[r2SCAN on HSE06 geometries] cubic diamond (carbon), (Mg_C + Be_C) complex, charge -1, spin 1/2, about Cs symmetry, nucleus: C with 4 C at 1.53 to 1.55 Å, 2.37 Å from the atom with the most spin (remark: in a test radical the isotropic part was over 25% off the all-electron value): ¹³C isotropic hyperfine parameter a_iso = 27.4 MHz, axial component b of the carbon-13 hyperfine tensor (A∥ = a + 2b) = 4.35 MHz
[HSE06 on r2SCAN geometries] amorphous indium gallium zinc oxide with an atomic ratio of In:Ga:Zn = 5:1:3, O atom (neighbours Zn at 1.91 Å (which has 4 O), Zn at 1.97 Å (4 O), In at 2.20 Å (4 O), In at 2.33 Å (4 O); 2.63 Å from the defect) at an O vacancy with one H 2.5 Å away (charge -1; as H on metal; the missing O was bonded to 3 In and 1 Zn; the metals nearest to the vacant site are In at 1.6 Å, In at 1.8 Å, Zn at 2.7 Å, In at 2.7 Å and In at 3.3 Å) (remark: such values missed their lab check; a learned potential made the glass; metals trap two of the electrons, and in HSE06 such forms are almost never as stable as charge +1): ¹⁷O quadrupole coupling constant (C_Q) = 2.97 MHz, EFG asymmetry parameter η = 0.63
[PBEsol ΔSCF on HSE06 geometries] amorphous SiO2 with an orthorhombic Hf0.5Zr0.5O2(100) overlayer, Hf atom (bonded to 6 O at 1.97 to 2.70 Å and 1 N at 2.05 Å; bonded to the added N; 1.3 Å into the orthorhombic Hf0.5Zr0.5O2 from the interface) at an O vacancy with added N (charge -1; 0.3 Å into the orthorhombic Hf0.5Zr0.5O2 from the interface) in a stack (remark: atoms' shifts narrowly missed their lab check; one small model of the interface; the alloy is an ordered stand-in; the frozen core made Hf's shifts 21% too large in test molecules): ΔBE (Hf 4f, same atom, with defect minus without) = -0.71 eV, initial-state contribution to the Hf 4f core-level shift relative to the same atom without the defect = -0.63 eV, final-state (screening) contribution to the Hf 4f binding energy shift relative to the same atom in the defect-free structure = -0.08 eV
[r2SCAN on HSE06 geometries] wurtzite gallium mononitride, Mo_i center, charge +3, spin 3/2, about Cs symmetry, nucleus: Ga with 4 N at 1.81 to 2.07 Å and 1 Mo at 2.44 Å, 2.44 Å from the atom with the most spin, mean of 2 alike (remark: the isotropic part lacks core polarization; in a test radical the isotropic part was over 25% off the all-electron value): isotropic hyperfine parameter a(⁶⁹Ga) = -31.4 MHz, axial hyperfine coupling constant b of ⁶⁹Ga (with A∥ = a + 2b) = 2.75 MHz
[r²SCAN] Σ51 (551)[1-10] symmetric tilt grain boundary in fcc Cu, pulled along its normal at 0 K with the lateral lattice held, 48-site bicrystal 2.5 Å across at its narrowest with boundaries 12 Å apart, 450 eV cutoff (remark: not checked against measurements; a rearranged structure's, as its atoms slid first; usually a few % past an instability): ideal tensile strength (maximum normal stress) = 19.4 GPa
[rev-vdW-DF2] cluster of 5 Re atoms on a MoS2 monolayer, lowest form found, unreacted with the surface (remark: the same calculation in r2SCAN+rVV10 missed its lab check): energy per atom above the bulk-metal reference = 3.20 eV, binding energy per atom relative to free atoms (positive = bound) = 4.89 eV
[HSE06] ordered Mg0.125Zn0.875Se in F-43m, No. 216, Ir_Zn center, an ordered alloy, on the 4b site with 4 Se neighbours at a mean 2.47 Å (remark: spin-orbit coupling matters here, and is left out; less sure for a partly filled d or f shell; a charge may not be stable; the host's gap may be too narrow): (1+/2+) defect level above the top of the valence band = 0.20 eV, (1+/2+) defect level below the bottom of the conduction band = 2.29 eV
[LC-ωPBE-D3(BJ)/SMD//B3LYP-D4] breaking of the Si-O bond in a cluster model of SiO2, Si(OSiH3)(OH)2-OSiH3, on reaction with F⁻ in the aqueous phase, 4 further explicit waters, etchant at 1 mol/L, associative path (remark: this method missed its lab check; the change with temperature is unreliable): log10 k (Eyring, per bond, k in s⁻¹, 80 °C, 1 M etchant) = 0.8
[PBEsol] Si(100)-(2×1), with one H on each dimer atom, band of the scissor of BH2 bonded to B (one mode per cell) at the reacting site after the step Si-H* + B2H6 → Si-B2H5* + H2, 1.2 nm² cell (remark: not checked against measurements; the product may have lower forms): per-cell infrared absorption intensity for light polarized normal to the surface = 4.0 km/mol
[LAK on r2SCAN geometries] c-Si (Fd-3m) containing 1.5×10²¹ Be atoms per cm³ on lattice sites (3.12 at.%), periodic array of neutral dopants, at the undoped r2SCAN lattice, no spin-orbit coupling (remark: the same calculation in HSE06 missed its lab check): calculated Δ(EC − EV) on doping for the host-like band edges = -0.155 eV
[HISS] ceria (cerium(IV) oxide), V_O center, net spin 0 μB at charge +2 and 1 μB at charge +1 (remark: this method missed its lab check): (1+/2+) defect level above the top of the valence band = 3.01 eV, (1+/2+) defect level below the bottom of the conduction band = 1.27 eV
[PBEsol] hydroxylated monoclinic HfO2(-111) slab carrying 2.3 bridging and 2.3 terminal OH groups per square nanometer, band of the wag of H bonded to Hf and Si (mixed with the bend of SiH bonded to Hf and two O; bend of OH bonded to two Hf; the higher in wavenumber of 2 such; one mode per cell) at the reacting site after the step O-H* + SiH3(NSi2H6) → O-SiH3* + disilazane, 1.3 nm² cell (remark: such values missed their lab check in r2SCAN+rVV10; the product may have lower forms): harmonic vibrational wavenumber ν̃ = 867 cm^-1
[r2SCAN+rVV10//rev-vdW-DF2] SiH2Cl2 on Si-terminated TaSi2(10-12) with 11.8 preadsorbed Si atoms per nm², 1.53 nm² cell (remark: the same calculation in rev-vdW-DF2 missed its lab check on clean surfaces): ΔE_ads (negative for stable adsorption) = -0.48 eV
[PBEsol on rescaled r2SCAN geometries] tantalum(III) nitride in P-6m2, No. 187, I_i center, I takes a site of N and pushes that atom out, under 1 bar of I2, if no compound forms (remark: not checked against measurements; the small cell strains the interstitial, raising its energy): log10 of the iodine solubility (atoms per host atom) at 100 °C = -213.1, log10 of the iodine solubility (atoms per host atom) at 400 °C = -120.5, log10 of the iodine solubility (atoms per host atom) at 800 °C = -77.5
[LC-ωPBE-D3(BJ)/SMD//B3LYP-D4 with no outer waters] formation of [Zr(C5H8NO2)(OH)3(H2O)] from [Zr(OH)4(H2O)2] and C5H9NO2 in aqueous solution with release of 2 H2O, ligand, in any protonation state: L-prolinate (remark: not checked against measurements, and ωB97M-V/SMD's mean absolute error on binding constants is 9.3 log units): log K at 25 °C = 5.9
[ωB97M-V/SMD//B3LYP-D4] the aqueous cleavage of the Si-O bond of Si(OH)3-OH by water, 6 further explicit waters, in pure water, associative path (remark: this method missed its lab check; the change with temperature is unreliable): Gibbs energy of activation at 80 °C taken as the largest increase from the reactants or any preceding minimum = 90.7 kJ/mol, log10 of the pseudo-first-order Eyring rate constant per bond in s⁻¹ at 80 °C in pure water = -0.6, Gibbs energy of activation at 160 °C taken as the largest increase from the reactants or any preceding minimum = 107.6 kJ/mol, log10 of the pseudo-first-order Eyring rate constant per bond in s⁻¹ at 160 °C in pure water = 0.0